DFT results

At the PBEsol level, TiMo2SiC4 (P3m1) (P3m1 order with 10% unlike pairs) shows a formation energy from the elements of 0.22 eV/atom.